First-principles data

InAg<sub>4</sub>Y<sub>5</sub> (P4/mmm, No. 123); DFT-r2SCAN; interband imaginary permittivity ε″ at 0.5 eV 71; interband imaginary permittivity ε″ at 0.75 eV 38; interband imaginary permittivity ε″ at 1 eV 18; interband imaginary permittivity ε″ at 1.25 eV 16; interband imaginary permittivity ε″ at 1.5 eV 13; interband imaginary permittivity ε″ at 2 eV 11
SnCuAg<sub>2</sub>S<sub>4</sub> (I-4, No. 82); DFT-r2SCAN; interband imaginary permittivity ε″ at 3 eV 2.6; interband imaginary permittivity ε″ at 5 eV 6.7
AlTaZr<sub>2</sub> (P4/mmm, No. 123); DFT-r2SCAN; interband imaginary permittivity ε″ at 3 eV 18; interband imaginary permittivity ε″ at 5 eV 13
Pd2Cu2Ag2Au (C2/m); DFT-r2SCAN; interband imaginary permittivity ε″ at 3 eV 9.4; interband imaginary permittivity ε″ at 5 eV 4.5
Hf3PtAu2Zn3 (P-62m); DFT-r2SCAN; interband imaginary permittivity ε″ at 3 eV 10; interband imaginary permittivity ε″ at 5 eV 9.4
SnRh<sub>2</sub>Ca<sub>2</sub> (C2/c, No. 15); DFT-r2SCAN; interband imaginary permittivity ε″ at 3 eV 9.6; interband imaginary permittivity ε″ at 5 eV 4.3
Ga<sub>2</sub>FeSc<sub>6</sub> (P-62m, No. 189); DFT-r2SCAN; interband imaginary permittivity ε″ at 3 eV 11; interband imaginary permittivity ε″ at 5 eV 6.1
Cu<sub>2</sub>YLaGe<sub>2</sub> (P-3m1, No. 164); DFT-r2SCAN; interband imaginary permittivity ε″ at 0.5 eV 12; interband imaginary permittivity ε″ at 0.75 eV 17; interband imaginary permittivity ε″ at 1 eV 30; interband imaginary permittivity ε″ at 1.25 eV 29; interband imaginary permittivity ε″ at 1.5 eV 26; interband imaginary permittivity ε″ at 2 eV 15
CaAu6In5 (C2/m); DFT-r2SCAN; interband imaginary permittivity ε″ at 0.5 eV 144; interband imaginary permittivity ε″ at 0.75 eV 84; interband imaginary permittivity ε″ at 1 eV 52; interband imaginary permittivity ε″ at 1.25 eV 39; interband imaginary permittivity ε″ at 1.5 eV 30; interband imaginary permittivity ε″ at 2 eV 17
Ni3Te2 (C2/m); r2SCAN+rVV10; interband imaginary permittivity ε″ at 3 eV 6.7; interband imaginary permittivity ε″ at 5 eV 7.3
Ba2ZnSn2 (C2/m); DFT-r2SCAN; interband imaginary permittivity ε″ at 3 eV 12; interband imaginary permittivity ε″ at 5 eV 5.9
Fe<sub>2</sub>V<sub>3</sub> (P4/mmm, No. 123); DFT-r2SCAN; interband imaginary permittivity ε″ at 3 eV 23; interband imaginary permittivity ε″ at 5 eV 9.1
CaPd2Al (R-3m); DFT-r2SCAN; interband imaginary permittivity ε″ at 0.5 eV 25; interband imaginary permittivity ε″ at 0.75 eV 10; interband imaginary permittivity ε″ at 1 eV 4.4; interband imaginary permittivity ε″ at 1.25 eV 3.0; interband imaginary permittivity ε″ at 1.5 eV 2.5; interband imaginary permittivity ε″ at 2 eV 2.9
ordered Mg<sub>0.5</sub>Zn<sub>0.5</sub>Au<sub>7</sub> (P4/mmm, No. 123); DFT-r2SCAN; interband imaginary permittivity ε″ at 3 eV 9.1; interband imaginary permittivity ε″ at 5 eV 4.4
La3Ga2Al4 (C2/m); DFT-r2SCAN; interband imaginary permittivity ε″ at 3 eV 13; interband imaginary permittivity ε″ at 5 eV 9.6
AgCo<sub>2</sub>Y<sub>2</sub> (P4/mbm, No. 127); DFT-r2SCAN; interband imaginary permittivity ε″ at 0.5 eV 70; interband imaginary permittivity ε″ at 0.75 eV 47; interband imaginary permittivity ε″ at 1 eV 36; interband imaginary permittivity ε″ at 1.25 eV 27; interband imaginary permittivity ε″ at 1.5 eV 24; interband imaginary permittivity ε″ at 2 eV 16